Within GGA-PBEsol, TiNbMo2 (space group Imm2) (biaxially strained by +2.4% in the (001) plane) is found to have a longest Ti bond length in the first coordination shell of 3.232 angstrom and an out-of-plane strain normal to (001) of -2.755 %. Within GGA-PBE, TiPdSi2 (space group Pmn21) (biaxially strained by -3% in the (001) plane) is found to have a longest Ti bond length in the first coordination shell of 3.380 angstrom and an out-of-plane strain normal to (001) of 2.904 %. Within GGA-PBEsol, TiSi (space group Cmmm) (biaxially strained by -4.5% in the (001) plane) is found to have a longest Ti bond length in the first coordination shell of 2.783 angstrom and an out-of-plane strain normal to (001) of 4.063 %. Within GGA-PBE, TiTa (space group Cmmm) (biaxially strained by +1% in the (010) plane) is found to have a longest Ti bond length in the first coordination shell of 2.869 angstrom and an out-of-plane strain normal to (010) of -1.110 %. TiGe2O6 (space group C222) (at 5 gigapascals) was studied in GGA-PBEsol, where its longest Ti bond length in the first coordination shell equals 1.779 angstrom and its change in cell volume equals -5.449 %. Within PBE+D3(BJ), α-TiNBr (biaxially strained by -0.75% in the (001) plane) is found to have a longest Ti bond length in the first coordination shell of 2.004 angstrom and an out-of-plane strain normal to (001) of 0.597 %. TiTa2NbC4 (space group Cm) (biaxially strained by +1.5% in the (010) plane) was studied in GGA-PBEsol, where its longest Ti bond length in the first coordination shell equals 2.225 angstrom and its out-of-plane strain normal to (010) equals -0.818 %. Within r²SCAN, Pb3ZrTi2O9 (space group Pmm2) (biaxially strained by -1% in the (001) plane) is found to have a longest Ti bond length in the first coordination shell of 2.013 angstrom and an out-of-plane strain normal to (001) of 2.185 %.